Calculated properties

| Compound | Symmetry | System | Functional | D_calc [g/cc] | Nearest-neighbor distance averaged over all atoms [Å] | a-axis lattice constant [Å] | Lattice parameter b [Å] | Cell parameter along the c axis [Å] | β (conventional cell) [°] |
|---|---|---|---|---|---|---|---|---|---|
| PdNiSiGe | P21 | 2 + 2 superlattice | PBE | 7.625 | 2.385 | 5.573 | 6.062 | 6.854 | 90.06 |
| monoclinic SnInCuAg₅ | Pm | 2 + 2 superlattice | PBE | 9.403 | 2.915 | 5.167 | 5.990 | 9.544 | 90.07 |